Simulation summary

According to r²SCAN, SnVO4 (Cmmm) (remark: without scattering by spins) has a lattice thermal conductivity along the a axis at room temperature from the Boltzmann transport equation with r2SCAN of 18.96 W m-1 K-1, a b-axis lattice thermal conductivity at room temperature from the Boltzmann transport equation with r2SCAN of 12.56 W m-1 K-1, a lattice thermal conductivity along the c axis at room temperature (BTE, r2SCAN) of 23.57 W m-1 K-1, an isotopically pure average lattice thermal conductivity at room temperature (r2SCAN, BTE) of 18.63 W m-1 K-1 and a max. principal κ<sub>L</sub> (300 K, BTE, r2SCAN) of 23.57 W m-1 K-1.

According to r²SCAN, GaAl<sub>2</sub>As<sub>3</sub> (No. 9) has a lattice thermal conductivity along the a axis at room temperature from the Boltzmann transport equation with r2SCAN of 42.41 W m-1 K-1, a b-axis lattice thermal conductivity at room temperature from the Boltzmann transport equation with r2SCAN of 37.68 W m-1 K-1, a lattice thermal conductivity along the c axis at room temperature (BTE, r2SCAN) of 42.00 W m-1 K-1, a phonon mean free path at which the normalized cumulative κ<sub>L</sub> reaches 0.5 (BTE with r2SCAN, T = 300 K) of 419.0 nm, an isotopically pure average lattice thermal conductivity at room temperature (r2SCAN, BTE) of 41.31 W m-1 K-1 and a relative weight of four-phonon processes in the scattering of heat-conducting phonons at room temperature (r2SCAN Boltzmann transport) of 9.4 %.

At the r²SCAN level, SrTeO<sub>3</sub> (strontium tellurite) (No. 148) shows a lattice thermal conductivity along the a axis at room temperature from the Boltzmann transport equation with r2SCAN of 0.87 W m-1 K-1, a b-axis lattice thermal conductivity at room temperature from the Boltzmann transport equation with r2SCAN of 0.87 W m-1 K-1, a lattice thermal conductivity along the c axis at room temperature (BTE, r2SCAN) of 1.03 W m-1 K-1, a phonon mean free path at which the normalized cumulative κ<sub>L</sub> reaches 0.5 (BTE with r2SCAN, T = 300 K) of 11.5 nm, an isotopically pure average lattice thermal conductivity at room temperature (r2SCAN, BTE) of 0.92 W m-1 K-1 and a relative weight of four-phonon processes in the scattering of heat-conducting phonons at room temperature (r2SCAN Boltzmann transport) of 29.2 %.

At the r²SCAN+rVV10 level, Na<sub>2</sub>PdSe<sub>2</sub> (No. 36) shows a lattice thermal conductivity along the a axis at room temperature from the Boltzmann transport equation with r2SCAN of 3.79 W m-1 K-1, a b-axis lattice thermal conductivity at room temperature from the Boltzmann transport equation with r2SCAN of 0.95 W m-1 K-1, a lattice thermal conductivity along the c axis at room temperature (BTE, r2SCAN) of 0.77 W m-1 K-1, a phonon mean free path at which the normalized cumulative κ<sub>L</sub> reaches 0.5 (BTE with r2SCAN, T = 300 K) of 10.6 nm, an isotopically pure average lattice thermal conductivity at room temperature (r2SCAN, BTE) of 1.85 W m-1 K-1 and a relative weight of four-phonon processes in the scattering of heat-conducting phonons at room temperature (r2SCAN Boltzmann transport) of 14.0 %.

According to r²SCAN+rVV10, Ag<sub>2</sub>GaBS<sub>4</sub> (No. 82) has a lattice thermal conductivity along the a axis at room temperature from the Boltzmann transport equation with r2SCAN of 1.01 W m-1 K-1, a b-axis lattice thermal conductivity at room temperature from the Boltzmann transport equation with r2SCAN of 1.01 W m-1 K-1, a lattice thermal conductivity along the c axis at room temperature (BTE, r2SCAN) of 0.72 W m-1 K-1, a phonon mean free path at which the normalized cumulative κ<sub>L</sub> reaches 0.5 (BTE with r2SCAN, T = 300 K) of 5.2 nm, an isotopically pure average lattice thermal conductivity at room temperature (r2SCAN, BTE) of 0.92 W m-1 K-1 and a relative weight of four-phonon processes in the scattering of heat-conducting phonons at room temperature (r2SCAN Boltzmann transport) of 26.6 %.

At the r²SCAN level, Ba<sub>2</sub>BiH (No. 129) shows a lattice thermal conductivity along the a axis at room temperature from the Boltzmann transport equation with r2SCAN of 1.94 W m-1 K-1, a b-axis lattice thermal conductivity at room temperature from the Boltzmann transport equation with r2SCAN of 1.94 W m-1 K-1, a lattice thermal conductivity along the c axis at room temperature (BTE, r2SCAN) of 1.36 W m-1 K-1, a phonon mean free path at which the normalized cumulative κ<sub>L</sub> reaches 0.5 (BTE with r2SCAN, T = 300 K) of 12.9 nm, an isotopically pure average lattice thermal conductivity at room temperature (r2SCAN, BTE) of 1.75 W m-1 K-1 and a relative weight of four-phonon processes in the scattering of heat-conducting phonons at room temperature (r2SCAN Boltzmann transport) of 18.7 %.

According to r²SCAN, Ca2ZrO4 (Pbam) has a lattice thermal conductivity along the a axis at room temperature from the Boltzmann transport equation with r2SCAN of 6.83 W m-1 K-1, a b-axis lattice thermal conductivity at room temperature from the Boltzmann transport equation with r2SCAN of 6.44 W m-1 K-1, a lattice thermal conductivity along the c axis at room temperature (BTE, r2SCAN) of 13.32 W m-1 K-1, a phonon mean free path at which the normalized cumulative κ<sub>L</sub> reaches 0.5 (BTE with r2SCAN, T = 300 K) of 25.1 nm, an isotopically pure average lattice thermal conductivity at room temperature (r2SCAN, BTE) of 8.96 W m-1 K-1 and a relative weight of four-phonon processes in the scattering of heat-conducting phonons at room temperature (r2SCAN Boltzmann transport) of 5.8 %.

According to r²SCAN, KMgBO<sub>3</sub> (No. 198) has a lattice thermal conductivity along the a axis at room temperature from the Boltzmann transport equation with r2SCAN of 2.43 W m-1 K-1, a b-axis lattice thermal conductivity at room temperature from the Boltzmann transport equation with r2SCAN of 2.43 W m-1 K-1, a lattice thermal conductivity along the c axis at room temperature (BTE, r2SCAN) of 2.43 W m-1 K-1, a phonon mean free path at which the normalized cumulative κ<sub>L</sub> reaches 0.5 (BTE with r2SCAN, T = 300 K) of 13.6 nm, an isotopically pure average lattice thermal conductivity at room temperature (r2SCAN, BTE) of 2.44 W m-1 K-1 and a relative weight of four-phonon processes in the scattering of heat-conducting phonons at room temperature (r2SCAN Boltzmann transport) of 11.7 %.

According to r²SCAN, Ag<sub>2</sub>GaBSe<sub>4</sub> (No. 82) has a lattice thermal conductivity along the a axis at room temperature from the Boltzmann transport equation with r2SCAN of 0.76 W m-1 K-1, a b-axis lattice thermal conductivity at room temperature from the Boltzmann transport equation with r2SCAN of 0.76 W m-1 K-1, a lattice thermal conductivity along the c axis at room temperature (BTE, r2SCAN) of 0.56 W m-1 K-1, a phonon mean free path at which the normalized cumulative κ<sub>L</sub> reaches 0.5 (BTE with r2SCAN, T = 300 K) of 4.2 nm, an isotopically pure average lattice thermal conductivity at room temperature (r2SCAN, BTE) of 0.70 W m-1 K-1 and a relative weight of four-phonon processes in the scattering of heat-conducting phonons at room temperature (r2SCAN Boltzmann transport) of 27.0 %.

At the r²SCAN level, MgBeSn<sub>2</sub>P<sub>4</sub> (No. 82) shows a lattice thermal conductivity along the a axis at room temperature from the Boltzmann transport equation with r2SCAN of 20.88 W m-1 K-1, a b-axis lattice thermal conductivity at room temperature from the Boltzmann transport equation with r2SCAN of 20.88 W m-1 K-1, a lattice thermal conductivity along the c axis at room temperature (BTE, r2SCAN) of 20.14 W m-1 K-1, a phonon mean free path at which the normalized cumulative κ<sub>L</sub> reaches 0.5 (BTE with r2SCAN, T = 300 K) of 276.9 nm, an isotopically pure average lattice thermal conductivity at room temperature (r2SCAN, BTE) of 22.50 W m-1 K-1 and a relative weight of four-phonon processes in the scattering of heat-conducting phonons at room temperature (r2SCAN Boltzmann transport) of 6.5 %.

According to r²SCAN, alpha-Ga4GeO8 (C2/m) has a lattice thermal conductivity along the a axis at room temperature from the Boltzmann transport equation with r2SCAN of 9.36 W m-1 K-1, a b-axis lattice thermal conductivity at room temperature from the Boltzmann transport equation with r2SCAN of 22.55 W m-1 K-1, a lattice thermal conductivity along the c axis at room temperature (BTE, r2SCAN) of 12.29 W m-1 K-1, a phonon mean free path at which the normalized cumulative κ<sub>L</sub> reaches 0.5 (BTE with r2SCAN, T = 300 K) of 55.8 nm, an isotopically pure average lattice thermal conductivity at room temperature (r2SCAN, BTE) of 15.20 W m-1 K-1 and a relative weight of four-phonon processes in the scattering of heat-conducting phonons at room temperature (r2SCAN Boltzmann transport) of 4.4 %.

At the r²SCAN+D4 level, HfS2Br2 (C2/m) shows a lattice thermal conductivity along the a axis at room temperature from the Boltzmann transport equation with r2SCAN of 4.03 W m-1 K-1, a b-axis lattice thermal conductivity at room temperature from the Boltzmann transport equation with r2SCAN of 5.98 W m-1 K-1, a lattice thermal conductivity along the c axis at room temperature (BTE, r2SCAN) of 1.12 W m-1 K-1, a relative weight of four-phonon processes in the scattering of heat-conducting phonons at room temperature (r2SCAN Boltzmann transport) of 7.6 %, a phonon mean free path at which the normalized cumulative κ<sub>L</sub> reaches 0.5 (BTE with r2SCAN, T = 300 K) of 46.0 nm and an isotopically pure average lattice thermal conductivity at room temperature (r2SCAN, BTE) of 3.57 W m-1 K-1.

According to r²SCAN, Be<sub>2</sub>SnSiAs<sub>4</sub> (No. 82) has a lattice thermal conductivity along the a axis at room temperature from the Boltzmann transport equation with r2SCAN of 36.95 W m-1 K-1, a b-axis lattice thermal conductivity at room temperature from the Boltzmann transport equation with r2SCAN of 36.95 W m-1 K-1, a lattice thermal conductivity along the c axis at room temperature (BTE, r2SCAN) of 30.19 W m-1 K-1, a phonon mean free path at which the normalized cumulative κ<sub>L</sub> reaches 0.5 (BTE with r2SCAN, T = 300 K) of 331.4 nm, an isotopically pure average lattice thermal conductivity at room temperature (r2SCAN, BTE) of 36.80 W m-1 K-1 and a relative weight of four-phonon processes in the scattering of heat-conducting phonons at room temperature (r2SCAN Boltzmann transport) of 6.4 %.

According to r²SCAN, Ga2SnTe (I-42d) has a lattice thermal conductivity along the a axis at room temperature from the Boltzmann transport equation with r2SCAN of 9.23 W m-1 K-1, a b-axis lattice thermal conductivity at room temperature from the Boltzmann transport equation with r2SCAN of 9.23 W m-1 K-1, a lattice thermal conductivity along the c axis at room temperature (BTE, r2SCAN) of 8.24 W m-1 K-1, a phonon mean free path at which the normalized cumulative κ<sub>L</sub> reaches 0.5 (BTE with r2SCAN, T = 300 K) of 154.1 nm, an isotopically pure average lattice thermal conductivity at room temperature (r2SCAN, BTE) of 9.06 W m-1 K-1 and a relative weight of four-phonon processes in the scattering of heat-conducting phonons at room temperature (r2SCAN Boltzmann transport) of 12.5 %.

At the r²SCAN level, LiNbO<sub>2</sub> (lithium niobite) (No. 194) shows a lattice thermal conductivity along the a axis at room temperature from the Boltzmann transport equation with r2SCAN of 27.82 W m-1 K-1, a b-axis lattice thermal conductivity at room temperature from the Boltzmann transport equation with r2SCAN of 27.82 W m-1 K-1, a lattice thermal conductivity along the c axis at room temperature (BTE, r2SCAN) of 5.34 W m-1 K-1, a phonon mean free path at which the normalized cumulative κ<sub>L</sub> reaches 0.5 (BTE with r2SCAN, T = 300 K) of 21.5 nm, an isotopically pure average lattice thermal conductivity at room temperature (r2SCAN, BTE) of 20.63 W m-1 K-1 and a relative weight of four-phonon processes in the scattering of heat-conducting phonons at room temperature (r2SCAN Boltzmann transport) of 15.0 %.

At the r²SCAN+rVV10 level, AgIn<sub>3</sub>As<sub>2</sub>Se<sub>2</sub> (No. 115) (remark: without scattering by electrons) shows a lattice thermal conductivity along the a axis at room temperature from the Boltzmann transport equation with r2SCAN of 2.10 W m-1 K-1, a b-axis lattice thermal conductivity at room temperature from the Boltzmann transport equation with r2SCAN of 2.10 W m-1 K-1, a lattice thermal conductivity along the c axis at room temperature (BTE, r2SCAN) of 0.77 W m-1 K-1, an isotopically pure average lattice thermal conductivity at room temperature (r2SCAN, BTE) of 1.66 W m-1 K-1 and a max. principal κ<sub>L</sub> (300 K, BTE, r2SCAN) of 2.10 W m-1 K-1.